LAK on r²SCAN geometries gives an O atom (bonded to 1 In, 1 Ga and 2 Zn at 1.94 to 2.14 Å) in amorphous InGaZnO4 quenched at 3 K/ps (defect-free, quenched sample 8) (remark: such values missed their lab check; a learned potential made the glass) a NQCC C_Q for ¹⁷O of 2.17 MHz. HSE06 on r²SCAN geometries predicts that an O atom (bonded to 1 In and 3 Zn; 3.07 Å from the defect) at an O vacancy holding one H (charge -1; as H on metal; the missing O was bonded to 2 In, 1 Ga and 1 Zn; nearest metals In at 2.1 Å, Zn at 2.1 Å, Ga at 2.1 Å, In at 2.2 Å and Zn at 3.3 Å) in amorphous In-Ga-Zn oxide (In:Ga:Zn = 2:1:3) (remark: such values missed their lab check; a learned potential made the glass; metals trap two of the electrons, and in HSE06 such forms are almost never as stable as charge +1; includes a lasting rearrangement of the glass) has a NQCC C_Q for ¹⁷O of 1.80 MHz.